Calculated properties

HfSi2C3 (P3m1), In substituting for Si (site 3 of 4), 1 in 16
functional: r²SCAN+rVV10
energy of substitution: 3.34 eV

Nb6WIr (Amm2, No. 38), Sn substituting for Nb (SnNb) (site 1 of 4), 1 of 24 replaced
functional: vdW-DF-cx
remark: doubtful: it includes the strain energy of another functional's geometry
energy of substitution: 0.65 eV